First-principles data

TiTaCo6 (Fm-3m) / r2SCAN meta-GGA / largest atomic moment 1.09 μB / magnetisation 0.58 T / size of the spin polarisation at Fermi level 93 %
NaCdAs (P4/nmm) / HSE06 hybrid DFT / theoretical least direct gap 0.44 eV